DFT results

Formula & Space group & Case & Method & Remark & Result \\
\hline
Li3SbTe4 & P-43m & neutral Li vacancy, 32-atom cell & DFT-PBE & - & net magnetic moment of the simulation cell (spin only) 0.993 μB; highest spin magnetic moment among all atomic sites 0.090 μB \\
In3P2Sb & Imm2 & (100) surface, 8.7 Å film & DFT-PBEsol & - & computed lowest direct bandgap 1.001 eV \\
zinc tungsten oxide & P2/c, No. 13 & (001) slab, 9.9 Å thick & optB88-vdW & doubtful: it includes the strain energy of another functional's geometry & surface energy γ 1.2 J/m2 \\
WMoSe4 & C2/m & sheet, 1 layer & MACE-MPA-0 (machine-learned potential) & doubtful: it includes the strain energy of another functional's geometry & formation energy from the elements -0.6 eV/atom \\